1. NH4CsCl2 (I41/amd): r2SCAN hole mass (in the ab plane) 1.4 m_e, hole mass (along c) 34 m_e
2. AlRhF6 (R-3): r2SCAN hole mass (in the ab plane) 12 m_e, hole mass (along c) 7.0 m_e
3. LaVO2(IO3)4·H2O (P21): r2SCAN hole mass (at 11° from the normal to the bc plane) 12 m_e, hole mass (at 11° from c) 16 m_e, hole mass (along b) 22 m_e
4. Ca[B(OH)4]2 (P-1): r²SCAN+rVV10 hole mass (at 4° from a) 1.9 m_e, hole mass (at 14° from c) 5.1 m_e
5. CrP2O8 (C2/c): r2SCAN hole mass (along b) 0.92 m_e, hole mass (along a) 2.1 m_e
6. Sc2(SeO3)3·3H2O (R3c): r2SCAN hole mass (in the ab plane) 15 m_e, hole mass (along c) 10 m_e
7. Ag3I2Cl (P3m1): r²SCAN+rVV10 hole mass (in the ab plane) 0.75 m_e, hole mass (along c) 12 m_e
8. In2Te2Se (I41md): r²SCAN+rVV10 hole mass (in the ab plane) 0.36 m_e, hole mass (along c) 3.1 m_e